- monoclinic HfO$_{2}$, Fe$_{Hf}$, charge -2, spin 2, about C1 symmetry, nucleus: O with 2 Hf at 1.98 to 2.05 Å and 1 Fe at 2.09 Å, 2.09 Å from the atom with the most spin: DD-PBE0 on HSE06 geometries ¹⁷O Fermi contact term -10.1 MHz, anisotropic part b of the ¹⁷O hyperfine interaction (A∥ = a$_{iso}$ + 2b) -1.53 MHz, C$_{Q}$(¹⁷O) -0.94 MHz, Voronoi spin population of the atom 0.039 electrons
- quartz (SiO$_{2}$) (P3$_{2}$21, no. 154), As$_{Si}$–H$_{i}$ center, charge -1, spin 1/2, about C1 symmetry, nucleus: O with 1 Si at 1.60 Å and 1 As at 1.87 Å, 1.87 Å from the atom with the most spin: HSE06 hybrid DFT (remark: this charge is never the stable one) ¹⁷O Fermi contact term -1.65 MHz, anisotropic part b of the ¹⁷O hyperfine interaction (A∥ = a$_{iso}$ + 2b) -5.73 MHz, C$_{Q}$(¹⁷O) -6.32 MHz, asymmetry parameter η 0.74, Voronoi spin population of the atom 0.035 electrons, site-projected net spin of p character (PAW sphere) 0.019 electrons
- α-Al2O3 (R-3c), Zr on Al's site, charge 0, spin 1/2, about C1 symmetry, nucleus: O with 3 Al at 1.83 to 1.99 Å and 1 Zr at 2.19 Å, 2.19 Å from the atom with the most spin: DD-PBE0 on HSE06 geometries ¹⁷O Fermi contact term -6.27 MHz, anisotropic part b of the ¹⁷O hyperfine interaction (A∥ = a$_{iso}$ + 2b) -3.27 MHz, C$_{Q}$(¹⁷O) 2.74 MHz, Voronoi spin population of the atom 0.038 electrons